DFT results

1. heavily doped Si (Fd-3m) with Tl substituting for 1.56% of the host atoms (7.7×10²⁰ cm⁻³), periodically repeated neutral dopants, lattice constants fixed at the undoped r2SCAN values, no SOC: HSE06 on r²SCAN geometries (remark: not checked against measurements) ratio of free-hole concentration to dopant concentration 1, calculated band gap E_g of the undoped host 1.142 eV
2. gas-phase abstraction Ru(C6H6)(chd) + H → Ru(cyclo[CH2CHCHCHCHCH])(C6H6) + H2, chd: 1,3-cyclohexadiene: ωB97X-D3(BJ) entropy of activation at 298 K with respect to the free reactants (doublet channel, 1 bar standard state) -104.4 J/(mol K), zero-point energy of the doublet transition state relative to the separated reactants -6.2 kJ/mol
3. diamond cubic Si (Fd-3m), Al on Si's site next to interstitial Cr, charge 0, spin 5/2, about C3v symmetry, nucleus: Si with 4 Si at 2.35 to 2.36 Å, 4.56 Å from the atom with the most spin, mean of 3 alike: HSE06 (remark: the isotropic part lacks core polarization) smallest-magnitude principal value of the ²⁹Si hyperfine tensor -2.62 MHz, intermediate-magnitude principal value of the ²⁹Si hyperfine tensor -2.77 MHz, ²⁹Si principal hyperfine coupling constant of largest magnitude -3.31 MHz
4. hydroxylated α-cristobalite SiO2(101) (single silanols, 4.9 OH/nm²), adsorbed product of the step O-H* + GaEt3 → O-GaEt2* + C2H6, 0.61 nm⁻² coverage: r²SCAN on r²SCAN+rVV10 geometries (remark: the product may have lower forms) vacuum-level shift upon adsorption (vs. the adsorbate-free surface) -0.12 eV